Calculated properties

Compound & Space group & System & Method & Remark & Result \\
\hline
C2H7NS & Cc & - & rVV10 & - & enthalpy of formation -0.22 eV atom⁻¹ \\
monoclinic Cu1 La4 O7 & C2/m & -1.6% uniaxial strain along [100] & PBEsol & - & DOS within ~0.4 eV of E_F 0.062 states/eV per atom; strain energy E_s 1.718 meV per atom; uniaxial stress (tension positive) -2.295 GPa \\
hexagonal Ca1 Cd1 H1 P1 & P63mc & - & AK13 & - & electron band mass 0.56 mₑ \\
Heusler FeCo2Ge & - & -3% biaxial strain in the (110) plane, other dimensions held & PBEsol & doubtful: the average over energy may be far from the value at the Fermi level itself, and can even change the other way & DOS within ~0.2 eV of E_F 1.175 states/eV per atom \\
rhombohedral Cd1 Fe3 O4 & R-3m & - & PBEsol & - & calculated bandgap 0.00 eV \\
trigonal Al1 In2 N2 Sb1 & P-3m1 & - & PET-OMat-S (machine-learned potential) & - & c44 1.36 GPa; Voigt-Reuss-Hill Poisson ratio ν_VRH 0.422 \\
cubic Pb1 Si1 Tm3 & Pm-3m & - & PET-OMat-S (machine-learned potential) & - & v_L (polycrystal) 3.426 km/s; isotropic aggregate V_S 2.009 km/s; θ_D from the mean sound velocity 215.1 K \\
orthorhombic C1 Hf4 N1 & Cmmm & - & TM & - & volume per atom 15.6 Å³ per atom \\
trigonal Hf1 O6 Sr1 Te1 & P312 & - & MACE-MPA-0 (machine-learned potential) & without LO-TO splitting & highest optical phonon frequency at Γ 661 cm-1 \\
RuAu7 & I4/mmm & - & HSE12s & - & volume per atom 17.4 Å³ per atom \\
cubic U1 V2 & Fd-3m & +1.5% uniaxial strain along [001] & HISS & - & volume per atom 15.7 Å³ per atom \\
tetragonal Ag1 Au4 & I4/m & - & SevenNet-l3i5 (machine-learned potential) & without LO-TO splitting & highest optical phonon frequency at Γ 122 cm-1 \\